First-principles data

[transition-state theory on r2SCAN+rVV10] bare copper(110), reaction MoO2Cl2 → MoO2Cl* + Cl* at a full inhibitor layer of butanethiol (bound by BuSH → C4H9S* + ½ H2; 5.6 per nm²), A = 1.08 nm², P = 10 Pa (remark: not checked against measurements; from a constrained structure, not a true saddle; the inhibitors move aside, over an unknown barrier; the product can fall back, so it assumes a further step that takes 1 s; the top may be a constrained point on the way into the layer; with estimated vibrations): lg(r_net / s⁻¹) per site, competing pathways excluded, T = 250 °C = -12.5, lg(r_net / s⁻¹) per site, competing pathways excluded, T = 400 °C = -9.8, lg(r_net / s⁻¹) per site, competing pathways excluded, T = 550 °C = -9.4
[transition-state theory on r2SCAN+rVV10] TiN (100), bare, reaction RuCpEt(CO)2 → Ru(C5H5)Et(CO)* + CO* (RuCpEt(CO)2 = dicarbonyl(cyclopentadienyl)(ethyl)ruthenium) at a full inhibitor layer of butanethiol (bound by BuSH → C4H9S* + ½ H2; 5.6 per nm²), less one molecule per cell,, A = 1.78 nm², P = 10 Pa (remark: not checked against measurements; a higher saddle may lie on the way; a spectator ligand has slipped on or left its metal; an unconfirmed saddle; its electronic state is in doubt; the inhibitors move aside, over an unknown barrier; the product can fall back, so it assumes a further step that takes 1 s; the reference layer relaxed to a lower form; with estimated vibrations): lg(r_net / s⁻¹) per site, competing pathways excluded, T = 150 °C = -37.3, lg(r_net / s⁻¹) per site, competing pathways excluded, T = 250 °C = -33.3, lg(r_net / s⁻¹) per site, competing pathways excluded, T = 350 °C = -30.5
[transition-state theory on rev-vdW-DF2//r2SCAN+rVV10] clean c-TaN(100), distorted, reaction HfCl4 → HfCl3* + Cl* at a full inhibitor layer of pyridine (bound by pyridine → C5H4N* + ½ H2; 5.2 per nm²), A = 1.54 nm², P = 10 Pa (remark: not checked against measurements; from a constrained structure, not a true saddle; its electronic state is in doubt; the ideal slab's distortion is peculiar to this cell; the product can fall back, so it assumes a further step that takes 1 s; the reference layer relaxed to a lower form; the top may be a constrained point on the way into the layer; with estimated vibrations): lg(r_net / s⁻¹) per site, competing pathways excluded, T = 150 °C = -35.2, lg(r_net / s⁻¹) per site, competing pathways excluded, T = 250 °C = -31.2, lg(r_net / s⁻¹) per site, competing pathways excluded, T = 350 °C = -28.5
[transition-state theory on optB88-vdW//r2SCAN+rVV10] amorphous Al2O3 with 7.2 OH per nm², reaction C6H15OSi* + H2 → C6H16OSi + H* at a full inhibitor layer of butyl(dimethylamino)dimethylsilane (bound by SiMe2(nBu)(NMe2) + H* → SiC6H15* + C2H7N; 2.7 per nm²), 1.11 nm² cell, gas at 10 Pa (remark: r2SCAN+rVV10 missed its lab check on layers' densities and losses; one patch of a glass that a learned potential made; the slab has a lower form): lg(r_net / s⁻¹) per site, competing pathways excluded, T = 150 °C = -21.3, lg(r_net / s⁻¹) per site, competing pathways excluded, T = 250 °C = -16.1, lg(r_net / s⁻¹) per site, competing pathways excluded, T = 350 °C = -13.0, lg(r_net / s⁻¹) per site, competing pathways excluded, T = 450 °C = -10.9
[transition-state theory on rev-vdW-DF2//r2SCAN+rVV10] Si0.5Ge0.5(100) surface with each dimer's Si bearing OH and its Ge bearing H, on alternate sides of the dimer row, reaction O-[C3H9Si]* + Hf(NMe2)4 → O-Hf(NMe2)3* + [C3H9Si]NMe2 (Hf(NMe2)4 = tetrakis(dimethylamido)hafnium) at a full inhibitor layer of (dimethylamino)trimethylsilane (bound by SiMe3(NMe2) + H* → SiC3H9* + C2H7N; 3.3 per nm²), less one molecule per cell,, A = 1.22 nm², P = 10 Pa (remark: not checked against measurements; from a constrained structure, not a true saddle; one random arrangement of the alloy; with estimated vibrations): lg(r_net / s⁻¹) per site, competing pathways excluded, T = 150 °C = -28.6, lg(r_net / s⁻¹) per site, competing pathways excluded, T = 250 °C = -24.4, lg(r_net / s⁻¹) per site, competing pathways excluded, T = 350 °C = -21.5
[transition-state theory on optB88-vdW//r2SCAN+rVV10] bare Ru(0001), reaction Ru(acac)3 → Ru(acac)2* + acac* (Ru(acac)3 = tris(acetylacetonato)ruthenium) at a full inhibitor layer of bis(dimethylamino)dimethylsilane (bound by SiMe2(NMe2)2 → SiC6H17N2* + ½ H2; 1.9 per nm²), less one molecule per cell,, 1.57 nm² cell, gas at 10 Pa (remark: not checked against measurements; from a constrained structure, not a true saddle; the product can fall back, so it assumes a further step that takes 1 s; the top may be a constrained point on the way into the layer; with estimated vibrations): lg(r_net / s⁻¹) per site, competing pathways excluded, T = 150 °C = -10.2, lg(r_net / s⁻¹) per site, competing pathways excluded, T = 250 °C = -8.3, lg(r_net / s⁻¹) per site, competing pathways excluded, T = 350 °C = -8.1
[transition-state theory on rev-vdW-DF2//r2SCAN+rVV10] bare molybdenum(110), reaction MoCl5 → MoCl4* + Cl* at a full inhibitor layer of octylphosphonic acid (bound by OctPO3H2 → PC8H18O3* + ½ H2; 5.9 per nm²), A = 1.54 nm², P = 10 Pa (remark: not checked against measurements; from a constrained structure, not a true saddle; the adsorbed precursor is ionized, so this holds only at about one per cell; the final products' energy is unknown; with estimated vibrations): lg(r_net / s⁻¹) per site, competing pathways excluded, T = 250 °C = -72.9, lg(r_net / s⁻¹) per site, competing pathways excluded, T = 400 °C = -56.9, lg(r_net / s⁻¹) per site, competing pathways excluded, T = 550 °C = -46.7
[transition-state theory on r2SCAN+rVV10] bare tungsten(110), reaction Ru(EtCp)2 → C14H17Ru* + H* (by C-H scission; Ru(EtCp)2 = bis(ethylcyclopentadienyl)ruthenium) at a full inhibitor layer of butanethiol (bound by BuSH → C4H9S* + ½ H2; 6.1 per nm²), less one molecule per cell,, A = 1.48 nm², P = 10 Pa (remark: not checked against measurements; an unconfirmed saddle; assumes that the H is carried off; the reference layer relaxed to a lower form; with estimated vibrations): lg(r_net / s⁻¹) per site, competing pathways excluded, T = 150 °C = -10.4, lg(r_net / s⁻¹) per site, competing pathways excluded, T = 250 °C = -8.8, lg(r_net / s⁻¹) per site, competing pathways excluded, T = 350 °C = -7.6
[transition-state theory on r2SCAN+rVV10] aminated m-HfO2(001) (3.8 μ-NH2 and 3.8 μ-OH per nm²), reaction N-H* + Ru(tmm)(CO)3 → N-Ru(CO)3(tmm·H)* (Ru(tmm)(CO)3 = tricarbonyl(trimethylenemethane)ruthenium), A = 1.06 nm², P = 10 Pa (remark: this method missed its lab check on sticking probabilities; a lower, reacted state exists; the product can fall back, so it assumes a further step that takes 1 s; the slab has a lower form; with estimated vibrations): lg(r_net / s⁻¹) per site, competing pathways excluded, T = 150 °C = -14.4, lg(r_net / s⁻¹) per site, competing pathways excluded, T = 250 °C = -14.1, lg(r_net / s⁻¹) per site, competing pathways excluded, T = 350 °C = -13.9, lg(r_net / s⁻¹) per site, competing pathways excluded, T = 450 °C = -13.7
[transition-state theory on optB88-vdW//r2SCAN+rVV10] SiOCH model surface of methylated a-SiO2 (2.8 Si-CH3/nm², 1.4 OH/nm²), reaction O-H* + Ru(EtCp)(dmpd) → O-Ru(EtCp)* + Hdmpd (Ru(EtCp)(dmpd) = (2,4-dimethylpentadienyl)(ethylcyclopentadienyl)ruthenium) at a full inhibitor layer of butylphosphonic acid (bound by BuPO3H2 + OH* → PC4H10O3* + H2O; 0.7 per nm²), A = 1.45 nm², P = 10 Pa (remark: not checked against measurements; from a constrained structure, not a true saddle; one patch of a glass that a learned potential made; the slab may have a lower form; the top may be a constrained point on the way into the layer; with estimated vibrations): lg(r_net / s⁻¹) per site, competing pathways excluded, T = 150 °C = -13.3, lg(r_net / s⁻¹) per site, competing pathways excluded, T = 250 °C = -11.0, lg(r_net / s⁻¹) per site, competing pathways excluded, T = 350 °C = -9.4
[transition-state theory on optB88-vdW//r2SCAN+rVV10] bare cobalt(0001), reaction CoCp(CO)2 → Co(CO)2* + C5H5* (CoCp(CO)2 = dicarbonyl(cyclopentadienyl)cobalt) at a full inhibitor layer of acetylacetone (enol) (bound by Hacac → C5H7O2* + ½ H2; 2.7 per nm²), less one molecule per cell,, A = 1.47 nm², P = 10 Pa (remark: not checked against measurements; from a constrained structure, not a true saddle; other bonds change too; the product can fall back, so it assumes a further step that takes 1 s; with estimated vibrations): lg(r_net / s⁻¹) per site, competing pathways excluded, T = 150 °C = -9.9, lg(r_net / s⁻¹) per site, competing pathways excluded, T = 250 °C = -8.0, lg(r_net / s⁻¹) per site, competing pathways excluded, T = 350 °C = -6.6
[transition-state theory on rev-vdW-DF2//r2SCAN+rVV10] β-Si3N4(0001) with 6.0 Cl and 6.0 NH per nm², reaction Ru(tmm)(CO)3 → Ru(tmm)(CO)2* + CO (Ru(tmm)(CO)3 = tricarbonyl(trimethylenemethane)ruthenium), 1.50 nm² cell, gas at 10 Pa (remark: this method missed its lab check on sticking probabilities): lg(r_net / s⁻¹) per site, competing pathways excluded, T = 150 °C = -18.0, lg(r_net / s⁻¹) per site, competing pathways excluded, T = 250 °C = -14.4, lg(r_net / s⁻¹) per site, competing pathways excluded, T = 350 °C = -12.0, lg(r_net / s⁻¹) per site, competing pathways excluded, T = 450 °C = -10.1
[transition-state theory on rev-vdW-DF2//r2SCAN+rVV10] a-Si2N2O surface with 1.7 NH2 nm⁻², 3.4 OH nm⁻² and 3.4 NH nm⁻², reaction O-[C3H9Si]* + Ru(EtCp)2 → O-Ru(EtCp)* + [C3H9Si]EtCp (Ru(EtCp)2 = bis(ethylcyclopentadienyl)ruthenium) at a full inhibitor layer of (dimethylamino)trimethylsilane (bound by SiMe3(NMe2) + H* → SiC3H9* + C2H7N; 2.5 per nm²), A = 1.18 nm², P = 10 Pa (remark: not checked against measurements; from a constrained structure, not a true saddle; its edge-sharing tetrahedra may be unusually reactive; one patch of a glass that a learned potential made; the final products' energy is unknown; the slab has a lower form; with estimated vibrations): lg(r_net / s⁻¹) per site, competing pathways excluded, T = 150 °C = -59.8, lg(r_net / s⁻¹) per site, competing pathways excluded, T = 250 °C = -48.6, lg(r_net / s⁻¹) per site, competing pathways excluded, T = 350 °C = -41.1